Computed values

| Formula | Symmetry | Functional | Calculated direct band gap [eV] | experiment |
|---|---|---|---|---|
| Al2HfMgO6 | Imm2, orthorhombic | HSE06@PBE | 5.717 | - |
| chalcopyrite copper aluminum diselenide | I-42d, tetragonal | DFT (r2SCAN) | 1.500 | band gap 2.7 eV |